DFT results

Crystal  Space group  System  Method  Remark  Conduction-band effective mass [m_e]
tetragonal yttrium gallium aluminum nitride (YGa2AlN4)  P-42m  -  optB88-vdW  -  0.22
orthorhombic hafnium tin oxide (Hf3SnO8)  C222  on the lattice of Hf3TiO8  DFT-r2SCAN  -  0.77
tetragonal yttrium gallium indium nitride (YGa2InN4)  I-4m2  -  DFT-PBEsol  doubtful: the gap is so narrow that the bands may be inverted  0.06
monoclinic indium aluminum gallium selenide (In2AlGaSe6)  Cm  -  DFT-PBE  -  0.15
monoclinic yttrium scandium aluminum nitride (YSc2AlN4)  Cm  -  DFT (LDA)  doubtful: the gap is so narrow that the bands may be inverted  0.25
monoclinic TiSiN2O  Cc  at 8 GPa  vdW-DF-C09  -  1.62
tetragonal RbH8ScN4  P4/n  on the lattice of RbH8AlN4  DFT-PBEsol  -  0.49
rhombohedral ordered CdS0.75Se0.25  R3m  -  DFT-PBE  -  0.10
monoclinic sodium silver bismuth sulfide (Na2AgBi3S6)  C2/m  +0.5% biaxial strain in the (001) plane  DFT-r2SCAN  -  0.26
rhombohedral ordered Hf0.5Zr0.5O2  R-3m  -  DFT-PBEsol  -  0.81
Cu8O3S  P-42m  +1% uniaxial strain along [110]  DFT-PBEsol  -  0.35
silver bismuth chloride (AgBiCl4)  -  isolated sheet  DFT-PBEsol  -  0.53
tetragonal Ge2Si  I-4m2  -1% biaxial strain in the (110) plane  DFT-PBEsol  -  0.26
Cs2Ga2Br3Cl3  Fmm2  -  DFT-PBEsol  -  0.28
wurtzite magnesium telluride  -  +2% uniaxial strain along [1-100]  DFT-PBEsol  -  0.17
tetragonal ZrPCl  P-4m2  at 0.5 GPa  vdW-DF-cx  -  0.22
rhombohedral SnSi6Ge7  R3  +1.6% biaxial strain in the (0001) plane  DFT-PBEsol  doubtful: the gap is so narrow that the bands may be inverted  0.13
BiSbTe3  -  sheet, -1% biaxial strain in its plane  DFT-PBE  -  0.10
monoclinic GeC3O8  C2  +4.5% biaxial strain in the (001) plane  DFT-r2SCAN  -  0.86
orthorhombic TiSi3O8  Cmmm  -2.4% biaxial strain in the (100) plane, other dimensions held  DFT-PBEsol  -  1.69
Pb2TiHfO6  Pmm2  -  DFT (LDA)  doubtful  0.96
Ca2ZnN2  I4/mmm  -  LDA (VWN)  -  1.25
monoclinic yttrium aluminum nitride (YAl3N4)  C2/m  -  DFT-PBEsol  -  0.42
hexagonal AlB3P4  P-6m2  -  DFT (LDA)  -  0.30